First-principles data

When Mn6BGe2 (P-62m) (under uniaxial strain of +1% in the [11-20] direction) is calculated with SevenNet-l3i5 (machine-learned potential), the strain energy is 0.339 meV per atom and the longitudinal stress in uniaxial tension (+) or compression (−) is 0.925 GPa.
When HfTiO4 (P-42_1m) (under biaxial strain of -0.5% in the (001) plane) is calculated with PBEsol, the atomic volume is 11.3 A^3/atom.
We ran PET-OMat-S (machine-learned potential) on TaWGe (P-62m) (remark: without LO-TO splitting) and found that its maximum zone-center phonon frequency (no LO-TO splitting) is 298 1/cm.
We ran HSE06 on TaNb3Fe8 (R3m) (ferromagnetically ordered) and found that its magnetization M is 1.65 μB/atom.